Within r2SCAN meta-GGA, BaPd2InGa intermetallic (P4/nmm, #129) is found to have an unscreened free-carrier plasma energy ħω_p of 4.06 eV, an unscreened plasma energy (minimum over polarisation directions) of 2.78 eV, a lowest plasmon energy of 10.36 eV, a −ε′/ε″ (633 nm) of 0.86, a solar absorptance at zero transmittance of 34 % and a luminous transmittance T_lum for a 10 nm thin film of 41 %.
Y3AgAl8 intermetallic (R3m, #160) was studied in r2SCAN meta-GGA, where its unscreened free-carrier plasma energy ħω_p equals 3.05 eV, its unscreened plasma energy (minimum over polarisation directions) equals 2.46 eV, its lowest plasmon energy equals 14.30 eV, its −ε′/ε″ (633 nm) equals 0.08, its solar absorptance at zero transmittance equals 36 % and its luminous transmittance T_lum for a 10 nm thin film equals 16 %.
the barium magnesium indium silicide BaMg2InSi (I4mm, #107) was studied in r2SCAN meta-GGA, where its unscreened free-carrier plasma energy ħω_p equals 3.62 eV, its unscreened plasma energy (minimum over polarisation directions) equals 2.31 eV, its lowest plasmon energy equals 11.25 eV, its solar absorptance at zero transmittance equals 50 %, its luminous transmittance T_lum for a 10 nm thin film equals 27 % and its spectral width of the indefinite-permittivity range equals 0.38 eV.
PtGeSi (P2_1/c, #14) was studied in r2SCAN meta-GGA, where its unscreened free-carrier plasma energy ħω_p equals 5.02 eV, its unscreened plasma energy (minimum over polarisation directions) equals 3.86 eV, its lowest plasmon energy equals 18.11 eV, its −ε′/ε″ (633 nm) equals 0.10, its solar absorptance at zero transmittance equals 41 % and its luminous transmittance T_lum for a 10 nm thin film equals 36 %.
La2NiZn3Ga4 (P-4m2) was studied in r2SCAN meta-GGA, where its unscreened free-carrier plasma energy ħω_p equals 4.39 eV, its unscreened plasma energy (minimum over polarisation directions) equals 3.82 eV, its lowest plasmon energy equals 13.38 eV, its −ε′/ε″ (633 nm) equals 0.16, its solar absorptance at zero transmittance equals 39 % and its luminous transmittance T_lum for a 10 nm thin film equals 23 %.
Within r2SCAN meta-GGA, Y8CAs3S3 (R-3m, #166) is found to have an unscreened free-carrier plasma energy ħω_p of 3.16 eV, an unscreened plasma energy (minimum over polarisation directions) of 2.96 eV, a lowest plasmon energy of 16.53 eV, a solar absorptance at zero transmittance of 62 %, a luminous transmittance T_lum for a 10 nm thin film of 61 % and a spectral width of the indefinite-permittivity range of 0.00 eV.
Within r2SCAN meta-GGA, the copper gold silicide Cu2AuSi (Pmmm, #47) is found to have an unscreened free-carrier plasma energy ħω_p of 7.45 eV, an unscreened plasma energy (minimum over polarisation directions) of 7.08 eV, a lowest plasmon energy of 16.24 eV, a −ε′/ε″ (633 nm) of 0.93, a solar absorptance at zero transmittance of 25 % and a luminous transmittance T_lum for a 10 nm thin film of 26 %.
Y2ZrAu6 intermetallic (C2/m, #12) was studied in r2SCAN meta-GGA, where its unscreened free-carrier plasma energy ħω_p equals 3.18 eV, its unscreened plasma energy (minimum over polarisation directions) equals 2.78 eV, its lowest plasmon energy equals 11.45 eV, its solar absorptance at zero transmittance equals 46 %, its luminous transmittance T_lum for a 10 nm thin film equals 31 % and its spectral width of the indefinite-permittivity range equals 0.00 eV.